Calculated properties

UAgGa [P63/mmc] was studied in DFT (LDA), where its DOS within ~0.2 eV of E<sub>F</sub> equals 1.591 states/eV per atom, its spin polarization P close to the Fermi level equals 42.33 % and its largest local spin magnetic moment μ<sub>spin</sub> equals 2.373 μ_B.
Au1 S2 Sc1 [R-3m] was studied in DFT-HSE06 (remark: doubtful: it includes the strain energy of another functional's geometry), where its E<sub>form</sub> equals -1.09 eV atom⁻¹.